DFT results

Formula, Symmetry, Method, EFG Vzz (Sc) [×10²¹ V/m²], ηQ(Sc), Magnitude of the Sc quadrupole coupling constant [MHz], Highest ν_NQR(Sc) [MHz], EFG Vzz (Ge) [×10²¹ V/m²], ηQ(Ge)
orthorhombic Sc2Ir5Ge, "Pbam, #55", r²SCAN, -1.00, 0.19, 5.32, 1.13, -7.41, 0.43